Simulation summary

We ran r2SCAN on AlPaBr6Cl2 (space group C2) and found that its net moment is 0.00 μB per atom.
We ran r2SCAN+rVV10 on PbTiO4 (space group Cmmm) and found that its net moment is 0.00 μB per atom.
When YPtSb (space group F-43m) is calculated with r2SCAN, the energy of formation is -1.36 eV per atom.
When NiGa2 (space group Fm-3m) is calculated with r2SCAN, the density is 7.39 g/cm³, the energy above competing phases is 47 meV/atom, the cohesive energy is 3.76 eV/atom and the states at Fermi level is 0.39 per eV per atom.
When Ba3Pd2Te (space group Cmmm) is calculated with r2SCAN+rVV10, the energy of formation is -0.94 eV per atom.
We ran r2SCAN on the (201) surface of Sc15VRu8OsPt7 (space group Cm) and found that its surface energy is 2.00 J/m².
We ran r2SCAN on Bi2MgO6 (space group P-31m) and found that its bulk modulus is 109 GPa.
When Au3Ge2P4 (space group C2/c) is calculated with r2SCAN, the shear modulus is 41 GPa and the Young's modulus is 107 GPa.
When Ag2ZnSiO4 (space group Pc) is calculated with r2SCAN+rVV10, the density is 6.05 g/cm³, the energy above competing phases is 10 meV/atom and the cohesive energy is 4.63 eV/atom.
When CdAl12Sn5O24 (space group P1) is calculated with r2SCANh, the energy of formation is -2.62 eV per atom.
We ran r2SCAN on ThHf2N3 (space group P-3m1) and found that its mean surface energy of the equilibrium shape is 1.63 J/m², its share of the equilibrium shape on its main form of face is 79 %, its flatness of the equilibrium shape is 1, its elongation of the equilibrium shape is 1.05, its sphericity of the equilibrium shape is 0.85 and its formation energy of a 5 nm particle is -1.648 eV per atom.
When CsTaF6 (space group R-3) is calculated with r2SCAN, the density is 4.90 g/cm³, the energy above competing phases is -64 meV/atom and the cohesive energy is 5.28 eV/atom.